Computed values

Crystal; System; Theory; Remark; ⁶⁷Zn quadrupole coupling C_Q (eQV_zz/h) [MHz]
amorphous InGaZnO4; "Zn atom (bonded to 5 O; 3.62 Å from the defect) at interstitial H (charge +1; as a hydroxyl; nearest metals Ga at 2.4 Å, Ga at 2.5 Å, In at 2.5 Å, In at 2.6 Å and Zn at 3.3 Å)"; LAK on r²SCAN geometries; "such values missed their lab check; a learned potential made the glass"; -18.7